{"formula": "rhombohedral Sb16Te3", "sg": "R-3m", "case": "(0001) facet", "xc": "r2SCAN+rVV10", "surface energy [J/m²]": 0.22}
{"formula": "orthorhombic In2PbK2O6", "sg": "Cmcm", "case": "(001) facet", "xc": "r²SCAN", "remark": "may be polar", "surface energy [J/m²]": 1.54}
{"formula": "monoclinic Ta12Bi3YO36", "sg": "Cm", "case": "(110) facet", "xc": "r²SCAN", "surface energy [J/m²]": 1.17}
{"formula": "orthorhombic Ir3MnCs12F28", "sg": "Immm", "case": "(010) facet", "xc": "r²SCAN", "surface energy [J/m²]": 0.22}
{"formula": "RbAg3Te2", "sg": "C2/m", "case": "(110) surface", "xc": "r2SCAN+rVV10", "surface energy [J/m²]": 0.44}
{"formula": "tetragonal Mo3Si4", "sg": "I4/mmm", "case": "(103) facet", "xc": "r²SCAN", "surface energy [J/m²]": 2.50}
{"formula": "hexagonal YRbTe2", "sg": "P63/mmc", "case": "(20-23) facet", "xc": "r2SCAN+rVV10", "surface energy [J/m²]": 0.53}
{"formula": "wurtzite mercury telluride", "case": "(10-10) facet", "xc": "r2SCAN+rVV10", "surface energy [J/m²]": 0.22}
{"formula": "W2B", "sg": "I4/mcm", "case": "(211) surface", "xc": "r²SCAN", "surface energy [J/m²]": 3.28}
{"formula": "Zr3OsO", "sg": "Cmcm", "case": "(001) surface", "xc": "r²SCAN", "surface energy [J/m²]": 1.77}
{"formula": "orthorhombic CuHf2Ge4", "sg": "Cmcm", "case": "(170) facet", "xc": "r²SCAN", "surface energy [J/m²]": 1.44}
{"formula": "tetragonal Ni2HfSi2", "sg": "I4/mmm", "case": "(112) facet, spin polarization neglected", "xc": "r²SCAN", "surface energy [J/m²]": 2.08}